DFT results

P-type transport in SrAu2GeSe4 (I222) was studied in HSE06 with spin–orbit coupling, where its Seebeck coefficient α for a doping density of 1e+18/cm³ at room temperature equals 420 μV/K, its Seebeck coefficient α for a doping density of 1e+19/cm³ at room temperature equals 226 μV/K and its Seebeck coefficient α for a doping density of 1e+20/cm³ at room temperature equals 71 μV/K.
Within r2SCAN meta-GGA, BaSrTi2N4 (P4mm) (T = 300 K) is found to have a cubic-to-harmonic force ratio in percent at classical thermal displacements of 14, a percent of heat-carrying phonon scattering due to four-phonon processes of 7 and a coherences' conductivity κC as a percentage of total lattice thermal conductivity of 3.
Within r2SCAN+U+rVV10, KMgTiCl6 (C2/c) (T = 300 K) is found to have a median group velocity of heat-carrying phonons along the direction of highest thermal conductivity of 1.7 km/s and a median lifetime of phonons carrying heat along the best-conducting direction of 2.9 ps.
Within r2SCAN+rVV10, RbMgAsO4·6H2O (Pmn21) (remark: has imaginary modes; without LO-TO splitting) is found to have a highest optical phonon frequency at Γ of 3548 1/cm.
Ga2CrVO6 (R3) (at 300 K) was studied in r2SCAN+U, where its upper cut-off frequency enclosing 50% of the integrated spectral thermal conductivity κ(ω) equals 84 1/cm and its upper cut-off frequency enclosing 90% of the integrated spectral thermal conductivity κ(ω) equals 252 1/cm.
Within r2SCAN with spin–orbit coupling, p-type transport in YMgCuP2 (P3m1) (remark: The undoped crystal's own electrons and holes change the coefficient by 10 μV/K or more up to 10¹⁹ per cm³ at 600 K and up to 10¹⁹ at 900 K, and the second set's often at heavier doping and lower temperature too. Those values hang on the gap, and on giving electrons and holes the same relaxation time. r2SCAN usually makes a gap too narrow. HSE06 gives these bands a gap of 0.77 eV) is found to have a maximum power factor per unit relaxation time (PF/τ) at room temperature of 6.3 ×10¹⁰ W/(m K² s), a maximum power factor per unit relaxation time (PF/τ) at 600 K of 17 ×10¹⁰ W/(m K² s) and a maximum power factor per unit relaxation time (PF/τ) at 900 K of 30 ×10¹⁰ W/(m K² s).
P-type transport in HgCdSe2 (Pmn21) was studied in HSE06 with spin–orbit coupling, where its Seebeck coefficient α for a doping density of 1e+18/cm³ at room temperature equals 453 μV/K, its Seebeck coefficient α for a doping density of 1e+19/cm³ at room temperature equals 268 μV/K and its Seebeck coefficient α for a doping density of 1e+21/cm³ at room temperature equals 40 μV/K.
TaPtS5 (Cmcm) was studied in r2SCAN with spin–orbit coupling (remark: The undoped crystal's own electrons and holes change the coefficient by 10 μV/K or more up to 10²⁰ per cm³ at 300 K, up to 10²¹ at 600 K and up to 10²¹ at 900 K, and the second set's often at heavier doping and lower temperature too. Those values hang on the overlap, and on giving electrons and holes the same relaxation time. r2SCAN can close a real gap. HSE06 gives these bands no gap), where its equilibrium electron-hole pair density of the undoped crystal at room temperature equals 2.7e+21 per cm³, its equilibrium electron-hole pair density of the undoped crystal at 600 K equals 2.8e+21 per cm³ and its equilibrium electron-hole pair density of the undoped crystal at 900 K equals 2.8e+21 per cm³.